## clean Cu(100), ordered monolayer of the alkyne C6H10 (R-C≡CH → RCC* + ½ H2, R = butyl), 3.94 molecules per nm², 1 per cell
BEEF-vdW on rev-vdW-DF2 geometries results
remark: not checked against measurements
monolayer formation energy per molecule from the uncoated substrate and the vapor (negative values favorable): -0.71 eV
bare-surface work function Φ0: 4.77 eV